* manganese substituting for aluminum at the Σ9 (221)[1-10] symmetric tilt grain boundary in CsCl-type NiAl, substituting on the most compressed Al site, one solute atom per 0.74 nm²: DFT (r2SCAN) (remark: not checked against measurements) segregation energy relative to a substitutional site in bulk NiAl (negative = favorable segregation) 0.02 eV